Within HSE06 + transition-state theory with a kT/h prefactor, an O vacancy near the interface of Hf0.5Zr0.5O2/SiO2 on Si(001) (1.7 Å into the amorphous Hf0.5Zr0.5O2 from interface 2, the first interface of SiO2 with Hf0.5Zr0.5O2, total charge +1, reaction: H in the O vacancy → the vacancy + H on a nearby anion) (remark: one path at one site in one model; not checked against measurements) is found to have a lg(k$_f$/s⁻¹), ZPE-corrected, at 125 °C of -11.6, a lg(k$_f$/s⁻¹), ZPE-corrected, at 400 °C of -1.4, a log10(k$_{rev}$/s⁻¹) with zero-point energy correction at 125 °C of 11.0 and a log10(k$_{rev}$/s⁻¹) with zero-point energy correction at 400 °C of 12.0.

Within r2SCAN meta-GGA, Pca2₁ Hf$_{0.5}$Zr$_{0.5}$O$_2$ with 6.25% Er on cation sites, compensated by vacancies on 1.56% of O sites ((001)-oriented film, ε = 0% (biaxial), one Hf$_{15}$Zr$_{15}$Er$_2$O$_{63}$ special quasirandom structure, monodomain, x1 along the long cell axis, x3 along P referenced to fluorite) (remark: not checked against measurements) is found to have an effective thin-film piezoelectric coefficient d$_{33}$,f (substrate-clamped, along the surface normal) of -3.24 pm/V.

Within HSE06 on r²SCAN geometries, an O atom (bonded to 3 In and 1 Zn; 3.27 Å from the defect) at an O vacancy holding two H (charge 0; as two H on metals; the missing O was bonded to 2 In and 1 Ga; nearest metals Ga at 1.8 Å, In at 2.3 Å, In at 2.4 Å, Ga at 3.2 Å and Ga at 3.4 Å) in amorphous InGaZnO$_4$ with a low mass density of 5.24 g cm⁻³ (remark: such values missed their lab check; a learned potential made the glass; the sign means little, as η is near 1) is found to have a ¹⁷O QCC (C_Q) of -2.58 MHz.

Within RPBE on rescaled r²SCAN geometries, a free-standing 1.05 nm thick (110) film of RuAl [Pm-3m] (5 atomic layers, with 7.9 Cl atoms/nm² adsorbed in an ordered layer on the top face, 300 K, current along [1-10]) (remark: not checked against measurements; functionals differ widely on its moments; the adsorbed atoms are so close that they probably repel and overlap) is found to have a ballistic electrical conductance per unit width with a rigid -0.2 eV shift of the Fermi level of 11.6 G₀/nm, a ballistic electrical conductance per unit width with a rigid -0.1 eV shift of the Fermi level of 11.6 G₀/nm, a ballistic electrical conductance per unit width with a rigid +0.1 eV shift of the Fermi level of 8.10 G₀/nm and a ballistic electrical conductance per unit width with a rigid +0.2 eV shift of the Fermi level of 6.23 G₀/nm.